Calculated properties

harmonic transition-state theory on optB88-vdW//rev-vdW-DF2 gives the reaction CF3CHO* → CF3CO* + H* on Ru(0001) (remark: the same calculation in rev-vdW-DF2 missed its lab check on barriers) a log10 of the forward rate constant in s⁻¹ at 200 °C of 11.3, a log10 of the forward rate constant in s⁻¹ at 300 °C of 11.7, a log10 of the forward rate constant in s⁻¹ at 400 °C of 12.0, a log10 of the reverse rate constant in s⁻¹ at 300 °C, per site at unit coverages of 7.7 and a log10 of the reactive sticking probability at 300 °C of 0.0.

harmonic transition-state theory on optB88-vdW//rev-vdW-DF2 gives MoF2(a) → MoF(a) + F(a) on the Mo(111) facet (remark: the same calculation in rev-vdW-DF2 missed its lab check on barriers) a log10 of the forward rate constant in s⁻¹ at 200 °C of 10.0, a log10 of the forward rate constant in s⁻¹ at 300 °C of 10.5, a log10 of the forward rate constant in s⁻¹ at 400 °C of 10.9 and a log10 of the reverse rate constant in s⁻¹ at 300 °C, per site at unit coverages of 10.8.